First-principles data

CsO4RbTc [P2_1/m] | r2SCAN meta-GGA | average volume of cesium atoms by Bader partitioning: 35.1 Å^3 | average volume of rubidium atoms by Bader partitioning: 25.6 Å^3 | average volume of technetium atoms by Bader partitioning: 12.4 Å^3 | average volume of oxygen atoms by Bader partitioning: 18.9 Å^3
C30H22Cl2N2O4Pt [P-1] | r2SCAN+rVV10 | average volume of nitrogen atoms by Bader partitioning: 11.0 Å^3 | average volume of hydrogen atoms by Bader partitioning: 5.8 Å^3 | average volume of platinum atoms by Bader partitioning: 21.5 Å^3 | average volume of carbon atoms by Bader partitioning: 10.6 Å^3 | average volume of oxygen atoms by Bader partitioning: 15.7 Å^3 | average volume of chlorine atoms by Bader partitioning: 31.0 Å^3